DFT results

Crystal, Space group, Theory, Remark, Formation energy per atom [eV atom⁻¹]
SrSbS4, "P-1, No. 2", MACE-MPA-0 (machine-learned potential), doubtful: it relaxed to a cell whose proportions differ from the given one's by over 8%, -0.72
BaSn2Te3, "P-3m1, No. 164", PET-MAD-S 1.6 (machine-learned potential), -, -0.85